First-principles data

Ba2CuAu3Sn4 [#115]
functional: r2SCAN meta-GGA
ratio of absorption cross-section to particle volume for a small sphere suspended in water at wavelengths of 400 to 700 nm: 20 μm²/μm³
ratio of absorption cross-section to particle volume for a small sphere suspended in water at wavelengths of 700 to 1350 nm: 7.1 μm²/μm³

NdPt4Ge12 [#204]
functional: r2SCAN meta-GGA
ratio of absorption cross-section to particle volume for a small sphere suspended in water at wavelengths of 400 to 700 nm: 12 μm²/μm³
ratio of absorption cross-section to particle volume for a small sphere suspended in water at wavelengths of 700 to 1350 nm: 6.1 μm²/μm³

YTiGe3 [P63/mmc]
functional: r2SCAN meta-GGA
ratio of absorption cross-section to particle volume for a small sphere suspended in water at wavelengths of 400 to 700 nm: 9.8 μm²/μm³
ratio of absorption cross-section to particle volume for a small sphere suspended in water at wavelengths of 700 to 1350 nm: 4.1 μm²/μm³

Ni2ZnB [C2/m]
functional: r2SCAN meta-GGA
ratio of absorption cross-section to particle volume for a small sphere suspended in water at wavelengths of 400 to 700 nm: 17 μm²/μm³
ratio of absorption cross-section to particle volume for a small sphere suspended in water at wavelengths of 700 to 1350 nm: 6.7 μm²/μm³

LaMgCu4 [#216]
functional: r2SCAN meta-GGA
ratio of absorption cross-section to particle volume for a small sphere suspended in water at wavelengths of 400 to 700 nm: 19 μm²/μm³
ratio of absorption cross-section to particle volume for a small sphere suspended in water at wavelengths of 700 to 1350 nm: 4.4 μm²/μm³

BaNiAuGa2 [#129]
functional: r2SCAN meta-GGA
ratio of absorption cross-section to particle volume for a small sphere suspended in water at wavelengths of 400 to 700 nm: 24 μm²/μm³
ratio of absorption cross-section to particle volume for a small sphere suspended in water at wavelengths of 700 to 1350 nm: 5.0 μm²/μm³

ScTaAl [#129]
functional: r2SCAN meta-GGA
ratio of absorption cross-section to particle volume for a small sphere suspended in water at wavelengths of 400 to 700 nm: 19 μm²/μm³
ratio of absorption cross-section to particle volume for a small sphere suspended in water at wavelengths of 700 to 1350 nm: 5.0 μm²/μm³

Sc6PtZn5 [#65]
functional: r2SCAN meta-GGA
ratio of absorption cross-section to particle volume for a small sphere suspended in water at wavelengths of 400 to 700 nm: 20 μm²/μm³
ratio of absorption cross-section to particle volume for a small sphere suspended in water at wavelengths of 700 to 1350 nm: 7.4 μm²/μm³